First-principles data

Calculations on Mn2Ni9Pt (space group P-3m1) with MACE-MPA-0 (machine-learned potential) (remark: without LO-TO splitting) yield a top zone-centre optical mode of 261 cm-1. Calculations on AgAuBi2In2 (space group F222) with vdW-DF-C09 (remark: without LO-TO splitting) yield a top zone-centre optical mode of 160 cm-1. Calculations on D022 VNi3 (space group I4/mmm) with CHGNet 0.3.0 (machine-learned potential) (remark: without LO-TO splitting) yield a top zone-centre optical mode of 187 cm-1. Calculations on Au2CaSi2 (space group I4/mmm) with GGA-PBEsol (remark: without LO-TO splitting) yield a top zone-centre optical mode of 447 cm-1. Calculations on LaAg2Ga2 (space group I4/mmm) with GGA-PBEsol (remark: without LO-TO splitting) yield a top zone-centre optical mode of 226 cm-1. With GGA-PBEsol, we obtain for GeNNaO (space group Pmmn) (remark: without LO-TO splitting) a top zone-centre optical mode of 666 cm-1. With HSE06 hybrid DFT, we obtain for Mg3MoP4 (space group Pmn21) (+0.5% uniaxial strain along [100]) (remark: without LO-TO splitting) a top zone-centre optical mode of 436 cm-1. With PET-OMat-S (machine-learned potential), we obtain for Hg2Pb2Te7Zn3 (space group R3m) (at the lattice parameters of Cd2Hg2Zn3Te7) (remark: without LO-TO splitting) a top zone-centre optical mode of 187 cm-1.